When NbP (niobium phosphide) in I41md (+1% biaxial strain in (001), no Poisson relaxation) is calculated with PBEsol, the strain energy per atom is 4.923 meV per atom and the mean in-plane stress σ∥ (positive = tensile) is 4.967 GPa. We ran PET-OMAD-S (machine-learned potential) on Al2Co2Ti in I4mm (uniaxial strain ε = -1% along [100]) and found that its strain energy per atom is 0.766 meV per atom and its uniaxial stress (tension positive) is -2.026 GPa. When GeO6Si2 in C2 (+1% biaxial strain in (001), no Poisson relaxation) is calculated with r²SCAN, the strain energy per atom is 0.338 meV per atom and the mean in-plane stress σ∥ (positive = tensile) is 0.918 GPa. When Pb3ZrTi2O9 in Pmm2 (+0.75% uniaxial strain along [100]) is calculated with LDA, the strain energy per atom is 0.383 meV per atom and the uniaxial stress (tension positive) is 1.288 GPa. We ran PET-MAD-S 1.6 (machine-learned potential) on GeO2 in I-4m2 (-1% biaxial strain in the (100) plane) and found that its strain energy per atom is 0.469 meV per atom and its mean in-plane stress σ∥ (positive = tensile) is -0.359 GPa. When ordered AlSeCl0.5Br0.5 in Pmm2 (+2.4% biaxial strain in (001), no Poisson relaxation) is calculated with PBE+D3(BJ), the strain energy per atom is 10.05 meV per atom and the mean in-plane stress σ∥ (positive = tensile) is 2.932 GPa. When AsF5 (arsenic pentafluoride) in I4/m ((001) in-plane biaxial strain of -1.6%) is calculated with r²SCAN+D4, the strain energy per atom is 0.582 meV per atom and the mean in-plane stress σ∥ (positive = tensile) is -0.471 GPa. We ran MACE-MPA-0 (machine-learned potential) on Zn2PbSn in Pm (+2% biaxial strain in the (001) plane) (remark: doubtful) and found that its strain energy per atom is 2.245 meV per atom and its mean in-plane stress σ∥ (positive = tensile) is 0.736 GPa. We ran PBE on ordered In0.5Al0.5N in P3m1 (uniaxial strain ε = -1% along [0001]) and found that its strain energy per atom is 1.167 meV per atom and its uniaxial stress (tension positive) is -2.724 GPa. When In3Pt3Sn2 in Pmm2 (+1% biaxial strain in (100), no Poisson relaxation) is calculated with PBE (remark: doubtful: the k-mesh, or the interpolation on it, may be too coarse), the strain energy per atom is 1.747 meV per atom and the mean in-plane stress σ∥ (positive = tensile) is 1.556 GPa. We ran PBEsol on Y3ScO6 in R3 (+0.5% biaxial strain in the (10-10) plane) and found that its strain energy per atom is 0.368 meV per atom and its mean in-plane stress σ∥ (positive = tensile) is 1.106 GPa. When AsBGaN in P-6m2 (uniaxial strain ε = +2% along [11-20]) is calculated with r²SCAN+D4, the strain energy per atom is 6.848 meV per atom and the uniaxial stress (tension positive) is 6.787 GPa. When B20 cobalt monosilicide ((001) in-plane biaxial strain of +1.5%) is calculated with PBE, the strain energy per atom is 5.671 meV per atom and the mean in-plane stress σ∥ (positive = tensile) is 5.563 GPa. We ran SCAN on sphalerite-type cadmium telluride ((001) in-plane biaxial strain of +1.2%) and found that its strain energy per atom is 1.199 meV per atom and its mean in-plane stress σ∥ (positive = tensile) is 0.469 GPa. When Chevrel phase LuMo6S8 ((0001) in-plane biaxial strain of +2.4%) is calculated with PET-OMat-S (machine-learned potential), the strain energy per atom is 7.966 meV per atom and the mean in-plane stress σ∥ (positive = tensile) is 2.830 GPa. We ran PET-MAD-S 1.6 (machine-learned potential) on BiTe (bismuth monotelluride) in R-3m ((0001) in-plane biaxial strain of +0.75%) (remark: doubtful: it relaxed to a cell whose proportions differ from the given one's by over 8%) and found that its strain energy per atom is 0.362 meV per atom and its mean in-plane stress σ∥ (positive = tensile) is 0.230 GPa. We ran MACE-MPA-0 (machine-learned potential) on rhombohedral bismuth ferrite (uniaxial strain ∥ [0001]: +3%, transverse dimensions constant) (remark: not the ground state) and found that its strain energy per atom is 4.850 meV per atom and its uniaxial stress (tension positive) is 3.914 GPa. We ran PBEsol on ordered Ga0.5Al0.5Sb in R3m ((0001) in-plane biaxial strain of +2%) and found that its strain energy per atom is 7.735 meV per atom and its mean in-plane stress σ∥ (positive = tensile) is 2.112 GPa. When AgIO4 in I-42m ((001) in-plane biaxial strain of -2%) is calculated with PBE+D3(BJ), the strain energy per atom is 3.231 meV per atom and the mean in-plane stress σ∥ (positive = tensile) is -1.483 GPa. We ran PBE on ordered NaBr0.25Cl0.75 in Pm-3m ((001) in-plane biaxial strain of +4.5%) and found that its strain energy per atom is 11.33 meV per atom and its mean in-plane stress σ∥ (positive = tensile) is 1.682 GPa. We ran Tersoff (force field) on ordered Ge0.75Si0.25 in P3m1 (-2.25% biaxial strain in (0001), no Poisson relaxation) and found that its strain energy per atom is 15.18 meV per atom and its mean in-plane stress σ∥ (positive = tensile) is -5.166 GPa. When B4 zinc oxide (uniaxial strain ε = +1.5% along [11-20]) is calculated with PBE, the strain energy per atom is 0.937 meV per atom and the uniaxial stress (tension positive) is 1.699 GPa. We ran PBE+D4 on wurtzite aluminum nitride ((0001) in-plane biaxial strain of +3.6%) and found that its strain energy per atom is 35.08 meV per atom and its mean in-plane stress σ∥ (positive = tensile) is 14.29 GPa. When a sheet of MnPTe3 (+3% biaxial strain in its plane) is calculated with LDA (remark: doubtful), the strain energy per atom is 15.82 meV per atom. When NbWAl10 in P312 (-1.5% biaxial strain in the (0001) plane) is calculated with PBEsol, the strain energy per atom is 6.103 meV per atom and the mean in-plane stress σ∥ (positive = tensile) is -4.313 GPa. We ran PET-OMat-S (machine-learned potential) on ordered Ge0.2Si0.8 in R-3m (strained +3.6% in shear between [11-20] and [1-100]) and found that its strain energy per atom is 5.250 meV per atom and its shear stress is 2.200 GPa. When Al2GaO6Sc in R3 (strained +1.12% in shear between [1-100] and [0001]) is calculated with MACE-MPA-0 (machine-learned potential), the strain energy per atom is 0.345 meV per atom and the shear stress is 1.009 GPa. When ordered Cd0.25Zn0.75S0.5Se0.5 in R3m ((11-20) in-plane biaxial strain of +2.4%) is calculated with r²SCAN+D3(BJ), the strain energy per atom is 9.718 meV per atom and the mean in-plane stress σ∥ (positive = tensile) is 2.894 GPa. We ran LDA on Ge2SbScTe5 in P3m1 ((0001) in-plane biaxial strain of +2.4%) and found that its strain energy per atom is 8.299 meV per atom and its mean in-plane stress σ∥ (positive = tensile) is 2.038 GPa. We ran PET-OMat-S (machine-learned potential) on an ultrathin sheet of CoNiO4 (+1% uniaxial strain along the shortest lattice vector) and found that its strain energy per atom is 0.964 meV per atom and its uniaxial membrane stress (negative in compression) is 1.349 N/m. We ran PBE on an ultrathin sheet of GeS (germanium monosulfide) (+1.5% uniaxial strain along the shortest lattice vector, other dimensions fixed) and found that its strain energy per atom is 1.016 meV per atom and its uniaxial membrane stress (negative in compression) is 0.599 N/m. When ordered Sn0.2Si0.8C in P3m1 (+1.5% biaxial strain in (0001), no Poisson relaxation) is calculated with SevenNet-l3i5 (machine-learned potential), the strain energy per atom is 8.181 meV per atom and the mean in-plane stress σ∥ (positive = tensile) is 7.301 GPa.